Computed values

Q: What does r2SCAN give for LaGaN [No. 63]?
A: The average Bader charge of La is 1.72 e, the average Bader charge of Ga is 0.00 e and the average Bader charge of N is -1.72 e.

Task: estimate the r2SCAN result for CaAg₂Ga [No. 166].
Answer: average Bader charge of Ca 1.42 e, average Bader charge of Ag -0.66 e and average Bader charge of Ga -0.11 e

Task: estimate the r2SCAN result for Nb6MnRh [Pm-3].
Answer: average Bader charge of Nb 0.40 e, average Bader charge of Mn -0.58 e and average Bader charge of Rh -1.81 e

Task: estimate the r2SCAN result for Mn₂InCr₃Se₈ [No. 166].
Answer: average Bader charge of Mn 1.15 e, average Bader charge of In 1.26 e, average Bader charge of Cr 1.29 e and average Bader charge of Se -0.93 e

Task: estimate the r2SCAN result for MgTiAu6 [C2/m].
Answer: average Bader charge of Mg 1.65 e, average Bader charge of Ti 1.60 e and average Bader charge of Au -0.54 e

Task: estimate the r2SCAN result for CdZnSeS [No. 160].
Answer: average Bader charge of Cd 0.82 e, average Bader charge of Zn 0.95 e, average Bader charge of Se -0.82 e and average Bader charge of S -0.95 e

Task: estimate the r2SCAN result for NiPt [Cmcm].
Answer: average Bader charge of Ni 0.40 e and average Bader charge of Pt -0.40 e

Q: What does r2SCAN+U+rVV10 give for RbMnSn2Br8 [P-1]?
A: The average Bader charge of Rb is 0.87 e, the average Bader charge of Mn is 1.37 e, the average Bader charge of Sn is 1.25 e and the average Bader charge of Br is -0.59 e.

Task: estimate the r2SCAN+U result for manganese(III) orthophosphate [No. 15].
Answer: average Bader charge of Mn 1.93 e, average Bader charge of P 3.88 e and average Bader charge of O -1.45 e

Q: What does r2SCAN give for Ta₂MoPt [No. 123]?
A: The average Bader charge of Ta is 1.08 e, the average Bader charge of Mo is -0.35 e and the average Bader charge of Pt is -1.80 e.

Task: estimate the r2SCAN result for Y3CoAg [P-1].
Answer: average Bader charge of Y 1.30 e, average Bader charge of Co -2.11 e and average Bader charge of Ag -1.78 e

Q: What does r2SCAN give for Nb6CrGa [Pm-3]?
A: The average Bader charge of Nb is 0.23 e, the average Bader charge of Cr is -0.35 e and the average Bader charge of Ga is -1.01 e.

Task: estimate the r2SCAN result for Sr₂CuAuP₂ [No. 187].
Answer: average Bader charge of Sr 1.45 e, average Bader charge of Cu -0.06 e, average Bader charge of Au -0.65 e and average Bader charge of P -1.09 e

Q: What does r2SCAN+U give for Ba₂GdFeO₆ [No. 225]?
A: The average Bader charge of Ba is 1.58 e, the average Bader charge of Gd is 2.08 e, the average Bader charge of Fe is 2.02 e and the average Bader charge of O is -1.21 e.

Task: estimate the r2SCAN result for V2MoMn3 [P4/mmm].
Answer: average Bader charge of V 0.60 e, average Bader charge of Mo -0.08 e and average Bader charge of Mn -0.38 e

Q: What does r2SCAN+rVV10 give for BiAuS₂ [No. 1]?
A: The average Bader charge of Bi is 1.27 e, the average Bader charge of Au is 0.14 e and the average Bader charge of S is -0.71 e.